Simulation summary

When c-[C(CH(CH$_3$)$_2$)CH$_2$CH$_2$C(CH$_3$)CHCH] adsorbed on Ru(10-11) is calculated with RPBE//rev-vdW-DF2 (remark: the same calculation in rev-vdW-DF2 missed its lab check; some starts fell apart, so it may be short-lived), the binding energy to the surface (negative if bound) is -0.48 eV and the ΔE$_f$ [CH$_4$(g)/H$_2$(g) reference] is 9.69 eV. When a Hf atom (bonded to 4 N, and to O of the surface) of intact adsorbed Hf(NMe2)4 on amorphous HfO$_2$ bearing 6.7 OH groups per square nanometer (adsorption density 0.84 nm⁻²) is calculated with r2SCAN on r2SCAN+rVV10 geometries (remark: one small patch, and a learned potential made the glass; at best metastable, as a reacted form is lower; a bond of the surface opens), the ground-state partial charge on Hf from Bader analysis is 2.41 e, the net Bader charge of the core-ionized hafnium atom, core-hole charge included is 2.43 e and the change in adsorbate Bader electron population from the ground state to the core-hole state (overestimates electron transfer) is 0.18.